Q: What does rev-vdW-DF2 give for free-standing single layer of BiOCl with one O atom missing?
A: The most stable charge with Fermi level in mid gap is 2 e.

Q: What does HSE06 hybrid DFT give for H_S defect in a free-standing 2H-MoS2 monolayer?
A: The most stable charge with Fermi level in mid gap is 0.00 e, the highest stable charge is 1 e and the lowest stable charge is -1 e.

Task: estimate the r²SCAN+rVV10 result for intralayer O interstitial in free-standing monolayer 2H-MoTe2.
Answer: most stable charge with Fermi level in mid gap 0.00 e

Task: estimate the HSE06 hybrid DFT result for vanadium on W's site in free-standing monolayer WSe2 (2H) under 2% biaxial compression.
Answer: most stable charge with Fermi level in mid gap -1 e, highest stable charge 0.00 e and lowest stable charge -1 e

Q: What does dielectric-dependent range-separated hybrid r²SCAN give for an adatom of O on free-standing monolayer GeSe (puckered) (remark: a charge is only barely stable)?
A: The most stable charge with Fermi level in mid gap is 0.00 e, the highest stable charge is 2 e and the lowest stable charge is -2 e.

Task: estimate the rev-vdW-DF2 result for an interstitial atom of Se sitting inside the free-standing Janus 2H-WSSe monolayer.
Answer: most stable charge with Fermi level in mid gap 0.00 e

Q: What does rev-vdW-DF2 give for an adatom of P on free-standing monolayer 2H-MoSe2?
A: The most stable charge with Fermi level in mid gap is 0.00 e.

Task: estimate the rev-vdW-DF2 result for indium on the boron site in freestanding monolayer h-BN.
Answer: most stable charge with Fermi level in mid gap 0.00 e

Q: What does rev-vdW-DF2 give for free-standing 2H-WS2 monolayer with an adsorbed Al atom?
A: The most stable charge with Fermi level in mid gap is 1 e.

Task: estimate the rev-vdW-DF2 result for substrate-free 1L-InSe with one adsorbed Al atom.
Answer: most stable charge with Fermi level in mid gap 1 e

Task: estimate the dielectric-dependent range-separated hybrid r²SCAN result for an adatom of C on free-standing monolayer 1T-HfS2.
Answer: most stable charge with Fermi level in mid gap 0.00 e, highest stable charge 2 e and lowest stable charge 0.00 e

Task: estimate the dielectric-dependent range-separated hybrid r²SCAN result for gold adatom on free-standing single-layer 1T-HfSe2.
Answer: most stable charge with Fermi level in mid gap 1 e, highest stable charge 1 e and lowest stable charge -1 e

Task: estimate the rev-vdW-DF2 result for La on Pt's site in free-standing monolayer 1T-PtSe2.
Answer: most stable charge with Fermi level in mid gap 0.00 e

Q: What does rev-vdW-DF2 give for free-standing single layer of GaSe with one Se atom missing?
A: The most stable charge with Fermi level in mid gap is 0.00 e.

Task: estimate the dielectric-dependent range-separated hybrid r²SCAN result for substrate-free 1L-GaS with one adsorbed Bi atom.
Answer: most stable charge with Fermi level in mid gap 0.00 e, highest stable charge 1 e and lowest stable charge -1 e

Task: estimate the r²SCAN+rVV10 result for Al on Sn's site in free-standing monolayer 1T-SnS2.
Answer: most stable charge with Fermi level in mid gap -1 e